* tetragonal WSi2 (I4/mmm), C11b structure, under hydrostatic tensile stress: r2SCAN (remark: past the first instability in r2SCAN) stress under hydrostatic tension at 10% mean linear strain 34.4 GPa, stress under hydrostatic tension at 12% mean linear strain 35.5 GPa, stress under hydrostatic tension at 14% mean linear strain 34.4 GPa